Computed values

| Compound | System | Theory | Remark | Result |
|---|---|---|---|---|
| bare RuAl(110) | Al atom (in C2H6Al; bonded to 2 C, and to 2 Ru of the surface) of reacted AlHMe2 (split into C2H6Al (on Ru) and H (on Ru)), coverage 1.00 per nm² | r2SCAN+rVV10 | other products may be lower | shortest bond length Al-C 1.95 Å; longest bond length Al-C 2.20 Å; shortest bond length Al-Ru (to the surface) 2.45 Å; longest bond length Al-Ru (to the surface) 2.46 Å; height above the adsorbate-free surface's top heavy atom 2.0 Å |
| amorphous Al2O3 surface with OH at an areal density of 7.2 nm⁻² | Al atom (bonded to 3 C, and to O of the surface) of intact adsorbed AlMe3, θ = 0.90 nm⁻² | r2SCAN+rVV10 | one small patch, and a learned potential made the glass; the surface is metastable, as it has a lower form; at best metastable, as a reacted form is lower; a bond of the surface opens | shortest bond length Al-C 1.97 Å; longest bond length Al-C 1.99 Å; bond length Al-O (to the surface) 1.90 Å; height above the adsorbate-free surface's top heavy atom 1.0 Å |
| pristine Ru(0001) | Al atom (bonded to 3 C, and to 3 Ru of the surface) of intact adsorbed AlEt3, θ = 0.99 nm⁻² | r2SCAN+rVV10 | partly dissociated, with a bond stretched by over 18% | shortest bond length Al-C 1.98 Å; longest bond length Al-C 2.34 Å; shortest bond length Al-Ru (to the surface) 2.51 Å; longest bond length Al-Ru (to the surface) 2.55 Å; height above the adsorbate-free surface's top heavy atom 2.0 Å |
| bare (100) face of TiN | Al atom (bonded to 3 C, and to N of the surface) of intact adsorbed AlEt3, θ = 0.86 nm⁻² | r2SCAN+rVV10 | - | shortest bond length Al-C 2.00 Å; longest bond length Al-C 2.06 Å; bond length Al-N (to the surface) 1.93 Å; height above the adsorbate-free surface's top heavy atom 2.0 Å |
| amorphous SiO2 surface with Si-CH3 species at an areal density of 4.1 nm⁻² | Al atom (bonded to 3 C, and to O of the surface) of intact adsorbed AlMe3, θ = 0.69 nm⁻² | r2SCAN+rVV10 | one small patch, and a learned potential made the glass; at best metastable, as a reacted form is lower | shortest bond length Al-C 1.97 Å; longest bond length Al-C 1.98 Å; bond length Al-O (to the surface) 2.11 Å; height above the adsorbate-free surface's top heavy atom 0.6 Å |
| bare Ir(111) | Al atom (bonded to 2 C, and to 3 Ir of the surface) of intact adsorbed AlEt3, coverage 0.98 per nm² | r2SCAN+rVV10 | partly dissociated, with a bond stretched by over 18% | shortest bond length Al-C 1.97 Å; longest bond length Al-C 2.36 Å; shortest bond length Al-Ir (to the surface) 2.43 Å; longest bond length Al-Ir (to the surface) 2.54 Å; height above the adsorbate-free surface's top heavy atom 2.0 Å |
| β-Si3N4(0001) termination carrying 6.0 NH2 + 6.0 NH per nm² | Al atom (in C4H10Al; bonded to 2 C, and to 3 N of the surface) of the adsorbed product of the step N-H* + AlEt3 → N-AlEt2* + C2H6, θ = 0.67 nm⁻² | r2SCAN+rVV10 | the product may have lower forms | shortest bond length Al-C 2.00 Å; longest bond length Al-C 2.02 Å; shortest bond length Al-N (to the surface) 1.91 Å; longest bond length Al-N (to the surface) 2.31 Å; height above the adsorbate-free surface's top heavy atom 0.3 Å |
| bare (100) face of MgO | Al atom (bonded to 3 C, and to O of the surface) of intact adsorbed AlMe3, θ = 0.71 nm⁻² | r2SCAN+rVV10 | - | shortest bond length Al-C 1.99 Å; longest bond length Al-C 2.01 Å; bond length Al-O (to the surface) 1.86 Å; height above the adsorbate-free surface's top heavy atom 2.1 Å |
| hydroxylated (-111) surface of monoclinic HfO2 with 2.3 terminal and 2.3 bridging OH groups per nm² | Al atom (in C4H10Al; bonded to 2 C, and to 2 O of the surface) of the adsorbed product of the step O-H* + AlEt3 → O-AlEt2* + C2H6, θ = 0.76 nm⁻² | r2SCAN+rVV10 | the product may have lower forms | shortest bond length Al-C 1.97 Å; longest bond length Al-C 2.01 Å; shortest bond length Al-O (to the surface) 1.78 Å; longest bond length Al-O (to the surface) 1.84 Å; height above the adsorbate-free surface's top heavy atom 0.8 Å |
| amorphous InGaZnO4 with 6.9 OH per nm² | Al atom (bonded to 3 C, and to O of the surface) of intact adsorbed AlEt3, coverage 0.86 per nm² | r2SCAN+rVV10 | one small patch, and a learned potential made the glass; the surface is metastable, as it has a lower form; at best metastable, as a reacted form is lower | shortest bond length Al-C 1.99 Å; longest bond length Al-C 2.01 Å; bond length Al-O (to the surface) 1.90 Å; height above the adsorbate-free surface's top heavy atom 1.5 Å |